Simulation summary

A neutral vanadium antisite on the molybdenum site (next to 8 Mo) in rhombohedral VMo<sub>6</sub> (R-3m) (28-atom supercell) was studied in r2SCAN+D3(BJ), where its average DOS within approximately ±0.4 eV of the Fermi level equals 0.516 states/eV per atom.
The Ge<sub>Sn</sub> defect in orthorhombic Ni<sub>2</sub>SnAs (Pmmn) (1-in-8 replacement) was studied in DFT (r2SCAN), where its average DOS within approximately ±0.4 eV of the Fermi level equals 0.495 states/eV per atom.
Within DFT-PBEsol, the Ge<sub>As</sub> defect in trigonal InB<sub>2</sub>P<sub>2</sub>As (P3m1) (1-in-4 replacement) is found to have an average DOS within approximately ±0.4 eV of the Fermi level of 0.166 states/eV per atom.
The Rh<sub>Hf</sub><sup>0</sup> defect in rhombohedral Hf<sub>2</sub>V<sub>3</sub>Rh (R-3m) (24-atom supercell) was studied in DFT (LDA), where its average DOS within approximately ±0.4 eV of the Fermi level equals 1.119 states/eV per atom.
tetragonal Y<sub>2</sub>HfN<sub>3</sub> (I4/mmm) was studied in r2SCAN+D3(BJ)-ATM+SOC, where its average DOS within approximately ±0.4 eV of the Fermi level equals 0.173 states/eV per atom.
trigonal Co<sub>5</sub>IrPd<sub>6</sub> (P3m1) (intermediate pair) was studied in DFT-PBEsol, where its average DOS within approximately ±0.4 eV of the Fermi level equals 1.139 states/eV per atom, its spin polarization near the Fermi level equals -41.67 %, its total magnetization of the cell equals 23.97 μB, its max. atomic spin moment m<sub>s</sub> equals 2.010 μB and its energy of the pair relative to the two isolated defects equals 0.077 eV.
Within DFT (r2SCAN), orthorhombic MoCoGe<sub>4</sub> (Pmc2<sub>1</sub>) is found to have an average DOS within approximately ±0.4 eV of the Fermi level of 0.381 states/eV per atom.
orthorhombic Rh<sub>3</sub>GeBi<sub>2</sub> (Cmc2<sub>1</sub>) was studied in MS-PBEl, where its average DOS within approximately ±0.4 eV of the Fermi level equals 0.519 states/eV per atom.
The V<sub>Ti</sub><sup>0</sup> defect (next to 10 Al and 2 Ti) in orthorhombic Ti<sub>3</sub>TaPt<sub>2</sub>Al<sub>6</sub> (Imm2) (24-atom supercell) was studied in hybrid DFT (HSE06) (remark: doubtful: the average over energy may be far from the value at the Fermi level itself, and can even change the other way), where its average DOS within approximately ±0.4 eV of the Fermi level equals 0.483 states/eV per atom.
The Ru<sub>Nb</sub> defect in orthorhombic Hf<sub>2</sub>ZrNbN<sub>4</sub> (Pmm2) (1-in-4 replacement) was studied in DFT-PBEsol, where its average DOS within approximately ±0.4 eV of the Fermi level equals 0.328 states/eV per atom.
Within DFT (LDA), trigonal Nb<sub>2</sub>Mo<sub>2</sub>S<sub>3</sub>Se<sub>5</sub> (P3m1) is found to have an average DOS within approximately ±0.4 eV of the Fermi level of 0.418 states/eV per atom.
The Bi<sub>S</sub> defect (next to 3 Cr and 1 Ni) in tetragonal Cr<sub>4</sub>NiGaS<sub>8</sub> (I-4m2) (1-in-16 replacement) was studied in DFT (LDA), where its average DOS within approximately ±0.4 eV of the Fermi level equals 0.426 states/eV per atom, its spin polarization near the Fermi level equals 33.11 %, its total magnetization of the cell equals 20.87 μB and its max. atomic spin moment m<sub>s</sub> equals 3.098 μB.
Within DFT (r2SCAN), cubic ScTiMn<sub>4</sub> (F-43m) (remark: doubtful) is found to have an average DOS within approximately ±0.4 eV of the Fermi level of 0.818 states/eV per atom, a spin polarization near the Fermi level of 25.55 % and a max. atomic spin moment m<sub>s</sub> of 1.444 μB.
The Hf<sub>Y</sub> defect in ThSi2-type YSi<sub>2</sub> (1-in-10 replacement) was studied in DFT-PBEsol, where its average DOS within approximately ±0.4 eV of the Fermi level equals 0.420 states/eV per atom.
CaLaY2Ru (P4/mmm) was studied in HISS, where its average DOS within approximately ±0.4 eV of the Fermi level equals 0.774 states/eV per atom.
Within HSE03, monoclinic Ba<sub>2</sub>Pt<sub>8</sub>As (Cm) is found to have an average DOS within approximately ±0.4 eV of the Fermi level of 0.399 states/eV per atom.